| Crystal | Space group | System | Functional | Result |
|---|---|---|---|---|
| Zr4TiCN4 | Immm | - | TPSS | DOS within ~0.4 eV of E_F 0.336 states/eV per atom |
| beta-manganese(II) pyrovanadate | - | Ti_V center, dopant: Ti, 16.7% | GGA-PBE | net spin magnetic moment per cell 29 μB; maximum local spin moment 4.179 μB |
| TiCrCo4 | F-43m | W substituting for Ti, 1 in 4 | PET-OMat-S (machine-learned potential) | substitutional energy 1.0 eV |
| Th-Al compound ThAl2 | P6/mmm | (11-20) facet, 11.0 Å slab | GGA-PBEsol | surface energy γ 1.6 J/m^2 |